Simulation summary

HISS run on near-interfacial N-on-O defect (H added) in Al₂O₃ (amorphous) on In₂O₃(001) (bixbyite), 7.2 Å deep in bixbyite-phase In₂O₃, relative to interface 1 (remark: one site in one model; shallow levels aren't counted; the passivant doesn't stay bonded at the defect) finished: charge state of lowest formation energy with E_F at the VBM of In₂O₃ in the bixbyite structure = 4 e, q_stable (E_F = E_CBM of bixbyite In₂O₃) = 0.00 e